{"formula": "interstitial C at the asymmetric 86° grain boundary (8 -9 1 5)/(4 -3 -1 -15) in hcp Ru", "case": "site ranked 26 of 84 from the most stable by a learned potential, 0.97 solute atoms per nm²", "xc": "RPBE", "remark": "not checked against measurements", "segregation energy from its most stable site in bulk Ru (negative if bound) [eV]": -0.79}